{"compound": "amorphous Al2O3 film on amorphous In3GaZn2O8", "system": "O atom (bonded to 1 Zn at 1.95 Å and 2 In at 2.07 Å; 5.7 Å from the defect's centre; 6.8 Å into the amorphous In3GaZn2O8 from the interface) at an O vacancy (charge 0; 6.8 Å into the amorphous In3GaZn2O8 from the interface) in a stack", "method": "r2SCAN ΔSCF on HSE06 geometries", "remark": "atoms' shifts narrowly missed their lab check; one small model of the interface; includes a wider rearrangement of the stack; atoms move off their sites", "defect-induced shift in the O 1s binding energy of the same atom [eV]": -0.21}
{"compound": "bare (0001) β-Si3N4", "system": "O atom (bonded to H and C, and to Si of the surface; donating an H bond to O) of intact adsorbed hexafluoroacetylacetone (enol), coverage = 0.67/nm2", "method": "HSE06 ΔSCF on r2SCAN+rVV10 geometries", "remark": "not checked against measurements; the surface is metastable, as it has a lower form; at best metastable, as a reacted form is lower", "core-level O 1s binding-energy shift relative to O bonded to H and C in gaseous Hhfac [eV]": -0.35}
{"compound": "orthorhombic Hf0.5Zr0.5O2 thin film between (111)-oriented TiN electrodes, with 5.6 additional oxygen atoms per square nanometer", "system": "O atom (bonded to 2 Hf at 2.02 to 2.15 Å and 1 Zr at 2.03 Å; 3.1 Å from the defect's centre; 4.2 Å into the orthorhombic Hf0.5Zr0.5O2 from the electrode's outer plane that the polarization points away from) at Si on Zr's site (3.2 Å into the orthorhombic Hf0.5Zr0.5O2 from the electrode's outer plane that the polarization points away from) in a stack", "method": "r2SCAN ΔSCF", "remark": "atoms' shifts narrowly missed their lab check; one small model of the interface; the oxide has a head-to-head domain wall", "defect-induced shift in the O 1s binding energy of the same atom [eV]": -0.55}
{"compound": "a-In–Ga–Zn–O with cation ratio In:Ga:Zn = 5:1:6", "system": "O atom (neighbours Zn at 1.98 Å (which has 4 O), In at 2.03 Å (6 O), In at 2.06 Å (5 O)), defect-free quenched configuration #5", "method": "r2SCAN ΔSCF", "remark": "not checked against measurements; a learned potential made the glass", "O 1s core-level shift (CLS) from the mean O binding energy in the pristine film [eV]": -0.53}